Calculated properties

## gas-phase reaction LaCp3(PH3) → LaCp3 + PH3
PBE0-D3(BJ) results
remark: not checked against measurements
bond dissociation enthalpy at 298 K: 51.1 kJ/mol
reaction entropy at 298 K and 1 bar: 139 J/(mol K)

## amorphous Si3N4 with 4.3 NH2 and 4.3 NH per nm², Cl atom (bonded to Ta; accepting an H bond from N; one of 5 alike) of intact adsorbed TaCl5, coverage 0.86 per nm²
PBEsol ΔSCF on r2SCAN+rVV10 geometries results
remark: not checked against measurements; one small patch, and a learned potential made the glass; the surface is metastable, as it has a lower form; a bond of the surface opens
core-level Cl 2p3/2 binding-energy shift (relative to Cl bonded to Ta in gaseous TaCl5, 2.32 Å from its heavy neighbour): -2.97 eV